Simulation summary

Y4Si2SeS (R3m) | r2SCAN | electronic DOS in a window of about ±0.4 eV centered on the Fermi energy 0.328 states/eV per atom